Calculated properties

- Rh2Y3 (R-3, #148): r²SCAN (remark: metallic, and in good metals electrons carry most of the heat) ratio of bulk modulus to shear modulus 3.47, compressional wave velocity 4.07 km/s, shear-wave speed c_s 1.86 km/s, v_m 2.09 km/s, Debye temperature 218 K, amorphous limit of the lattice thermal conductivity 0.53 W m⁻¹ K⁻¹
- CrW4Ti (C2/m, #12): r²SCAN Ti 3d PDOS at E_F (states/eV/Ti atom) 0.61, W 5d PDOS at E_F (states/eV/W atom) 0.31, Cr 3d PDOS at E_F (states/eV/Cr atom) 0.60